| Compound | Space group | Theory | Position of the lowest empty 4f level by r2SCAN+U [eV] | Position of the highest filled 4f level by r2SCAN+U [eV] |
|---|---|---|---|---|
| Ba2Eu2Bi2O | I4/mmm, #139 | r2SCAN+U, with Eu²⁺ and U = 5 eV | 9.1 | -1.2 |
| Eu3Br5Cl | Imm2 | r2SCAN+U, with Eu²⁺ and U = 5 eV | 11.2 | 0.8 |
| Eu4Se3F4 | Amm2, #38 | r2SCAN+U, with Eu²⁺ and U = 5 eV | 11.0 | 0.5 |
| EuInBS3 | C2/m, #12 | r2SCAN+U, with Eu²⁺ and U = 5 eV | 9.4 | -0.7 |